Crystal & Space group & Functional & Density ρ [g/cm3] & Energy above the convex hull of competing phases [meV atom⁻¹] & Cohesive energy [eV per atom] & Total density of states (TDOS) at EF [per eV per atom] \\
\hline
Ru2ThGe2 & I4/mmm & r2SCAN meta-GGA & 10.56 & -66 & 6.00 & 0.45 \\